{"formula": "Nb2GeO6", "sg": "Cc", "xc": "DFT (r2SCAN)", "formation energy [eV per atom]": -2.53}
{"formula": "orthorhombic Al3GdLa2F18", "sg": "Immm", "xc": "DFT (r2SCAN)", "formation energy [eV per atom]": -4.09}
{"formula": "V2Pd5", "sg": "C2/c", "xc": "SevenNet-0 (machine-learned potential)", "formation energy [eV per atom]": -0.26}
{"formula": "monoclinic Sc8P2As2Bi3Sb", "sg": "C2/m", "xc": "DFT (r2SCAN)", "formation energy [eV per atom]": -1.22}
{"formula": "rhombohedral In4Sc3YN8", "sg": "R3m", "xc": "PET-OMAD-S (machine-learned potential)", "formation energy [eV per atom]": -0.92}
{"formula": "orthorhombic Ir2WNb3Ta4", "sg": "Amm2", "xc": "MACE-MPA-0 (machine-learned potential)", "formation energy [eV per atom]": -0.29}
{"formula": "tetragonal Y8MgS4", "sg": "I4/m", "xc": "DFT (r2SCAN)", "remark": "doubtful: it includes the strain energy of another functional's geometry", "formation energy [eV per atom]": -1.38}
{"formula": "orthorhombic Pb2Ba", "sg": "Pnma", "xc": "MS-PBEl", "remark": "doubtful: it includes the strain energy of another functional's geometry", "formation energy [eV per atom]": -0.54}
{"formula": "β-MgMoO4", "sg": "C2/m", "experiment": "formation enthalpy = -1400.1 kJ/mol, or -2.4185 eV/atom (298 K)", "xc": "r2SCAN+rVV10", "remark": "doubtful: it includes the strain energy of another functional's geometry", "formation energy [eV per atom]": -2.51}
{"formula": "tetragonal NaCsPo", "sg": "P4/nmm", "xc": "DFT-PBEsol", "formation energy [eV per atom]": -0.89}
{"formula": "VCoGe", "sg": "Pnma", "xc": "DFT-PBEsol", "formation energy [eV per atom]": -0.38}
{"formula": "monoclinic Pt2HfS3Se3", "sg": "Cm", "case": "2D sheet, 1-layer slab", "xc": "MACE-MPA-0+D3(BJ) (machine-learned potential)", "formation energy [eV per atom]": -0.60}
{"formula": "Y2LuNi3In3", "sg": "Amm2", "xc": "MACE-MPA-0 (machine-learned potential)", "formation energy [eV per atom]": -0.51}
{"formula": "anatase (TiO2)", "experiment": "formation enthalpy = -939.7 kJ/mol (anatase, 298 K)", "xc": "LAK", "remark": "doubtful: it includes the strain energy of another functional's geometry", "formation energy [eV per atom]": -3.40}
{"formula": "pyrite PtN2", "xc": "DFT-PBEsol", "remark": "doubtful: two programs disagree under PBEsol", "formation energy [eV per atom]": 0.19}
{"formula": "Ga5P4Sb", "sg": "I-4", "xc": "r2SCAN+D3(BJ)", "remark": "doubtful: it includes the strain energy of another functional's geometry", "formation energy [eV per atom]": -0.43}
{"formula": "rhombohedral GeSb2Se4", "sg": "R3m", "xc": "rev-vdW-DF2", "formation energy [eV per atom]": -0.24}
{"formula": "monoclinic Bi3ScSe6", "sg": "P2_1/m", "xc": "DFT (LDA)", "remark": "doubtful: it includes the strain energy of another functional's geometry", "formation energy [eV per atom]": -0.68}
{"formula": "TaTi4Pt3", "sg": "Cmmm", "xc": "MACE-MPA-0 (machine-learned potential)", "remark": "doubtful: it relaxed to a cell whose proportions differ from the given one's by over 8%", "formation energy [eV per atom]": -0.69}
{"formula": "monoclinic AlInS3", "sg": "C2/m", "xc": "DFT (LDA)", "formation energy [eV per atom]": -0.87}
{"formula": "trigonal AgCo2Ru", "sg": "P3m1", "xc": "DFT (LDA)", "remark": "doubtful: it includes the strain energy of another functional's geometry", "formation energy [eV per atom]": 0.35}
{"formula": "tetragonal Al3CuNiCo", "sg": "P4mm", "xc": "DFT (r2SCAN)", "remark": "doubtful: it includes the strain energy of another functional's geometry", "formation energy [eV per atom]": -0.52}
{"formula": "orthorhombic Pd3TiZr2GeSi2", "sg": "Imm2", "xc": "SevenNet-l3i5 (machine-learned potential)", "formation energy [eV per atom]": -0.71}
{"formula": "cubic Sr2NaO6I", "sg": "Fm-3m", "xc": "WC", "formation energy [eV per atom]": -1.82}